First-principles data

crystal & space group & functional & result \\
\hline
CrF2 & P21/c & r2SCAN+U & hole mass (at 6° from a) 3.6 m_e; hole mass (at 6° from the normal to the ab plane) 10 m_e; hole mass (along b) 11 m_e \\
monoclinic PbNpBr$_{6}$ & C2/m, no. 12 & r2SCAN+rVV10 & hole mass (at 3° from [101]) 0.65 m_e; hole mass (along b) 4.4 m_e; hole mass (at 2° from [10−1]) 9.5 m_e \\
monoclinic Na$_{2}$MnP$_{5}$O$_{15}$ & P2$_{1}$/m, no. 11 & r2SCAN+U & hole mass (along a) 9.9 m_e; hole mass (along b) 38 m_e \\
AgMnF6 (silver manganese fluoride) & P-1, No. 2 & r2SCAN+U & hole mass (at 14° from the normal to the ac plane) 7.4 m_e; hole mass (at 8° from a) 10 m_e; hole mass (at 13° from c) 46 m_e \\
Ag3(PF6)Cl2 & C2/m & r2SCAN meta-GGA & hole mass (along b) 1.0 m_e; hole mass (at 19° from the normal to the ab plane) 1.3 m_e; hole mass (at 19° from a) 2.7 m_e \\
tetragonal RaZnAsF & P4/nmm, no. 129 & r2SCAN meta-GGA & hole mass (in the ab plane) 0.32 m_e \\
rhombohedral MgHgS$_{2}$ & R3m, no. 160 & r2SCAN meta-GGA & hole mass (in the ab plane) 0.58 m_e; hole mass (along c) 5.4 m_e \\
trigonal Sr$_{4}$Rh$_{2}$TiO$_{9}$ & P321, no. 150 & r2SCAN meta-GGA & hole mass (in the ab plane) 33 m_e; hole mass (along c) 1.5 m_e \\
rhombohedral Mg$_{2}$CoF$_{6}$ & R3, no. 146 & r2SCAN+U & hole mass (in the ab plane) 46 m_e \\
monoclinic Tl$_{3}$OsBr$_{2}$Cl$_{6}$ & C2/m, no. 12 & r2SCAN+rVV10 & hole mass (at 31° from [101]) 1.7 m_e; hole mass (along b) 2.3 m_e; hole mass (at 20° from [10−1]) 7.8 m_e \\
monoclinic K$_{2}$PuCl$_{4}$F$_{2}$ & C2/m, no. 12 & r2SCAN+rVV10 & hole mass (along b) 2.8 m_e; hole mass (at 7° from the normal to the ab plane) 15 m_e; hole mass (at 7° from a) 23 m_e \\
K2Cu2NiF6 & C2/m & r2SCAN+U & hole mass (along b) 24 m_e; hole mass (at 3° from a) 35 m_e \\
triclinic PdGaF$_{6}$ & P$\bar{1}$, no. 2 & r2SCAN meta-GGA & hole mass (at 16° from [1−11]) 2.7 m_e; hole mass (at 17° from b) 7.3 m_e; hole mass (at 5° from [10−1]) 18 m_e \\
tetragonal NaCd$_{2}$GaS$_{4}$ & I$\bar{4}$2m, no. 121 & r2SCAN meta-GGA & hole mass (in the ab plane) 1.1 m_e; hole mass (along c) 0.58 m_e \\
orthorhombic PrMn$_{2}$O$_{5}$ & Pbam, no. 55 & r2SCAN+U & hole mass (along c) 4.9 m_e; hole mass (along a) 5.2 m_e \\
monoclinic Li$_{3}$Sc$_{2}$TiS$_{6}$ & C2/m, no. 12 & r2SCAN meta-GGA & hole mass (along b) 1.3 m_e; hole mass (at 9° from [101]) 14 m_e; hole mass (at 9° from [10−1]) 38 m_e \\